First-principles data

Ag_Al at the 60° 1/2⟨110⟩ dislocation in cubic Al (aluminium) [Fm-3m, #225] (b = 1/2⟨110⟩, ξ ∥ ⟨110⟩, (111) glide plane, defect repeated periodically every 8.5 Å along the line) was studied in r2SCAN on PBEsol geometries (remark: this method missed its lab check), where its binding energy to the dislocation (positive = attractive) equals 0.07 eV.

Sn substituting for Si at the C-core basal-plane 90° Shockley partial in hexagonal SiC (carborundum) [P63mc, #186] (4H polytype, Burgers vector 1/3⟨1-100⟩, line along ⟨11-20⟩, glide plane (0001), core structure: glide set, with the double-period reconstruction, one defect per 12.3 Å of line) was studied in HSE06 on r2SCAN geometries (remark: the same calculation in r2SCAN missed its lab check in Si), where its defect–dislocation binding energy for q = 0, positive for attraction equals 0.96 eV.

Manganese on the gallium sublattice at the As-core 90° Shockley partial dislocation in cubic GaAs (gallium monoarsenide) [F-43m, #216] (Burgers vector 1/6⟨112⟩, line along ⟨110⟩, glide plane (111), core structure: glide set, with the double-period reconstruction, one defect per 16.0 Å of line) was studied in HSE06 on r2SCAN geometries (remark: the same calculation in r2SCAN missed its lab check in Si; includes the potential of a charged line, which depends on the cell), where its defect–dislocation binding energy for q = -1, positive for attraction equals 0.78 eV.

Within HSE06 on r2SCAN geometries, magnesium interstitial at the extrinsic Frank partial in cubic Si (elemental silicon) [Fd-3m, #227] (Burgers vector 1/3⟨111⟩, line along ⟨110⟩, fault plane (111), core structure: 5/7 ring, with every atom fourfold, one defect per 15.4 Å of line) (remark: the same calculation in r2SCAN missed its lab check) is found to have a binding energy to the dislocation (positive = attractive) for a mid-gap Fermi level, charge state 0 at the core and +2 in the bulk of 0.78 eV and a defect–dislocation binding energy for q = +2, positive for attraction of 0.74 eV.

B_Ga at an (a+c)-type threading mixed dislocation in hexagonal GaN (gallium mononitride) [P63mc, #186] (Burgers vector b = 1/3⟨11-23⟩, ξ ∥ [0001], glide plane (1-100), most stable core structure found, defect spacing of 10.4 Å along the dislocation line) was studied in HSE06 on r2SCAN geometries (remark: the same calculation in r2SCAN missed its lab check in Si; may not be converged with the cell's size; the clean core glided as it trapped holes), where its binding energy to the dislocation (positive = attractive) at a Fermi level 1 eV above the VBM equals 2.61 eV and its binding energy to the dislocation (positive = attractive) at a Fermi level 2.79 eV above the VBM equals 2.61 eV.

Molybdenum replacing tungsten at the pure screw (1/2)⟨111⟩ dislocation in cubic W (wolfram) [Im-3m, #229] (1/2⟨111⟩ dislocation, line along ⟨111⟩, one defect every 8.2 Å along the dislocation) was studied in RPBE on PBEsol geometries (remark: the same calculation in r2SCAN missed its lab check), where its binding energy to the dislocation (positive = attractive) equals 0.05 eV.

Aluminum replacing molybdenum at the pure screw (1/2)⟨111⟩ dislocation in cubic Mo (molybdenum) [Im-3m, #229] (1/2⟨111⟩ dislocation, line along ⟨111⟩, one defect every 8.1 Å along the dislocation) was studied in DFT (PBEsol) (remark: the same calculation in r2SCAN missed its lab check in other metals), where its binding energy to the dislocation (positive = attractive) equals 0.34 eV.

Within RPBE on PBEsol geometries, substitutional Si on the Rh site at the 1/2⟨110⟩ edge dislocation in cubic Rh (elemental rhodium) [Fm-3m, #225] (b = 1/2⟨110⟩, ξ ∥ ⟨112⟩, (111) glide plane, defect repeated periodically every 9.3 Å along the line) (remark: the same calculation in r2SCAN missed its lab check in other metals) is found to have a binding energy to the dislocation (positive = attractive) of 0.58 eV.